BiC₂GaSc₄ (P-6m2) | r2SCAN | formation energy -0.76 eV/atom
ordered Ba₀.₅Sr₀.₅Mg₂.₅Cd₂.₅ (Pmmm) | PET-OMat-S (machine-learned potential) | bulk modulus 31 GPa
Pt₄SSe₉V (P3m1) | optB88-vdW | density of states within about 0.4 eV of the Fermi level 0.318 states/eV per atom | spin polarisation near the Fermi level 53.46 % | largest spin moment on one atom 1.628 μB
COTe (R3m), -1% uniaxial strain along [11-20] | SCAN0 | theoretical band gap 4.82 eV
PuCo2 (Fd-3m) | r2SCAN | density of states within about 0.2 eV of the Fermi level 2.061 states/eV per atom | spin polarisation near the Fermi level 29.94 % | largest spin moment on one atom 4.458 μB
Bi₂Fr₉Sb (Immm), biaxially strained by -0.75% in the (010) plane | HSE06 | theoretical smallest direct gap 0.466 eV | energy relative to the unstrained cell 0.106 meV/atom | mean in-plane stress, positive in tension -0.042 GPa
Ca2V2S3O3 (Fmm2) | PBEsol (remark: not the ground state) | formation energy -2.00 eV/atom
C₂₀H₂₀F₆O₄PS₁₂ (P-1), ε = +1.5% along [010], all other strain components zero | r2SCAN+D4 | density of states within about 0.4 eV of the Fermi level 0.069 states/eV per atom
AlAsIn₂P₂ (Cm) | HSE06 | theoretical band gap 1.73 eV
CuO₂Tl (P6₃/mmc), biaxially strained by +3% in the (0001) plane | OFR2 (remark: doubtful: the average over energy may be far from the value at the Fermi level itself, and can even change the other way) | density of states within about 0.2 eV of the Fermi level 0.708 states/eV per atom
Co₅CuPt (I4mm) | SevenNet-0 (machine-learned potential) | volume 11.8 Å³/atom
Bi₃La₄Te (Pmmm) | PBEsol | density of states within about 0.4 eV of the Fermi level 0.366 states/eV per atom | energy relative to the I4/mmm order 2.609 meV/atom
AlGaNi₂Sr (I-4m2) | PBEsol | volume 17.3 Å³/atom
Al₂GeNi₂Ta (I4/mmm) | PBEsol | formation energy -0.42 eV/atom
AgFeSe₄Sn (Imma) | PBEsol | density of states within about 0.4 eV of the Fermi level 0.634 states/eV per atom | spin polarisation near the Fermi level -47.01 % | shear modulus (Hill average) 23.14 GPa | Young's modulus (Hill average) 62.58 GPa | largest spin moment on one atom 0.869 μB | Poisson's ratio (Hill average) 0.352
C₁₆H₁₂N₂O₈PtS₄ (P-1), at 4 GPa | r2SCAN+rVV10 | theoretical band gap 1.13 eV